Task: estimate the PET-OMat-S (machine-learned potential) result for Cs4ZnCdSb2H2 (Pm).
Answer: bulk modulus 12 GPa

Task: estimate the HISS result for a barium atom occupying a strontium lattice site (BaSr) (next to 12 Al, 3 Ca and 1 Sr) in Sr3CaAl8 (R3m) (substituted fraction x = 1/12).
Answer: density of states within about 0.4 eV of the Fermi level 0.448 states/eV per atom

Task: estimate the DFT-LDA result for a neutral Y vacancy in Mg2Y2Cu (C2/c) (30-atom cell, from the pure elements) (remark: doubtful: it includes the strain energy of another functional's geometry).
Answer: formation energy 2.0 eV

Q: What does GGA-PBEsol give for Cr3GaC2 (P6_3/mmc)?
A: The lattice constant a is 2.861 Å and the lattice constant c is 16.98 Å.

Task: estimate the GGA-PBEsol result for the (0001) facet of Fe3Pt (P6_3/mmc) (19.2 Å slab).
Answer: net magnetic moment 2.1 μB per atom

Q: What does HSE give for a neutral lanthanum-site vacancy (VLa) in LaRh2P2 (P4/nmm) (40-atom cell, μi = μi(pure element)) (remark: doubtful: it includes the strain energy of another functional's geometry)?
A: The formation energy is 5.7 eV.

Task: estimate the Stillinger-Weber (force field) result for Zn3SSe2 (I-4m2).
Answer: volume 22 Å³ per atom

Task: estimate the HSE12s result for the (010) facet of Ca5MgS6 (C2/m) (17.7 Å slab).
Answer: ionization potential 5.0 eV

Task: estimate the TM result for a neutral oxygen-site vacancy (VO) (next to 1 Ta and 1 Ti) in Sr3Ta2TiO9 (P-3m1) (30-atom simulation cell).
Answer: density of states within about 0.4 eV of the Fermi level 0.306 states/eV per atom

Q: What does r²SCAN give for the (11-20) facet of MgLaAu2Zn2 (P-3m1) (6.7 Å slab)?
A: The mean distance to the nearest neighbour is 2.721 Å, the distance between the film's outermost nuclei is 4.714 Å and the shortest distance between two atoms is 2.547 Å.

Task: estimate the HSE12s result for the (001) surface of HgPb2Br4 (C2/m) (21.7 Å film).
Answer: ionization potential 7.0 eV

Task: estimate the HSE result for a strontium atom occupying a cesium lattice site (SrCs) in CsCl2 (I4/mmm) (substituted fraction x = 1/10) (remark: doubtful: the cell's symmetry or starting geometry may have kept it from a lower structure).
Answer: substitution energy -2.5 eV

Task: estimate the HSE result for the (010) surface of Nb3WMo6 (P21/m) (8.9 Å film) (remark: doubtful: it includes the strain energy of another functional's geometry).
Answer: surface energy 3.1 J/m²

Task: estimate the HSE result for a sulfur atom occupying an oxygen lattice site (SO) (site 4 of 4) in La2ZnO4 (C2/m) (6.25% S doping).
Answer: computed widest gap near the Fermi level 4.336 eV and computed gap between filled and empty levels 4.336 eV

Task: estimate the HISS result for Hf6In2S (Fm-3m) (remark: doubtful: the gap is so narrow that the bands may be inverted).
Answer: mean electron effective mass 0.30 electron masses

Task: estimate the MS-PBEl result for the (100) facet of Ti8Ta (I4/mmm) (8.7 Å slab) (remark: doubtful: it includes the strain energy of another functional's geometry).
Answer: surface energy 2.0 J/m²

Task: estimate the GGA-PBEsol result for LaNi2Ga (R-3m).
Answer: elastic Debye temperature 272.2 K

Q: What does HISS give for Ta2Mo2Se5Te3 (P3m1)?
A: The largest spin moment on one atom is 0.552 μB.

Q: What does r²SCAN give for K2TiAs2 (Ibam)?
A: The lattice constant a is 7.216 Å, the lattice constant b is 13.37 Å and the lattice constant c is 6.512 Å.

Task: estimate the r²SCAN result for the (110) facet of V8Mo4Cr (C2/m) (7.6 Å slab).
Answer: computed band gap 0.0 eV

Q: What does r²SCAN-L give for a bromine atom occupying a sulfur lattice site (BrS) in AgCu2TiS4 (I-42m) (substituted fraction x = 1/16) (remark: doubtful: it includes the strain energy of another functional's geometry)?
A: The substitution energy is -0.7 eV.

Q: What does r²SCAN give for the (010) surface of CsPbAs (R3m) (19.6 Å film)?
A: The surface energy is 0.3 J/m².

Q: What does HSE give for the (100) facet of Hf4ZrC2N3 (C2/m) (4.7 Å slab)?
A: The work function is 4.1 eV.

Q: What does SevenNet-0 (machine-learned potential) give for La2Bi2O4TeSe (Pm)?
A: The bulk modulus is 58 GPa.

Q: What does DD-PBE0 give for AlGa3S4F4 (P3m1)?
A: The computed band gap is 5.8 eV.

Task: estimate the HSE06+D3(BJ) result for a sheet of TaS5 (P21/m) (1 layer).
Answer: density of states within about 0.2 eV of the Fermi level 0.214 states/eV per atom

Task: estimate the TM result for HfRhSi (Pnma).
Answer: formation energy -1.2 eV per atom

Task: estimate the HSE result for Am2AsP (P4/mmm).
Answer: computed band gap 0.0 eV

Task: estimate the PET-OMat-S (machine-learned potential) result for Ca2Mn2CuNiAs4 (I212121).
Answer: transverse speed of sound in a polycrystal 1.992 km/s and elastic Debye temperature 255.6 K

Q: What does HSE give for the (001) surface of Ca2AgN (Cmcm) (7.3 Å film) (remark: doubtful: it includes the strain energy of another functional's geometry)?
A: The surface energy is 0.6 J/m².

Task: estimate the SG4 result for a silver atom occupying a mercury lattice site (AgHg) in MgHg3Te4 (P-43m) (substituted fraction x = 1/12).
Answer: substitution energy 0.6 eV

Q: What does r²SCAN give for ScZrZn2 (P4/mmm)?
A: The lattice constant a is 3.279 Å, the lattice constant c is 6.831 Å, the density is 6.035 g/cm³, the mean distance to the nearest neighbour is 2.866 Å and the shortest distance between two atoms is 2.853 Å.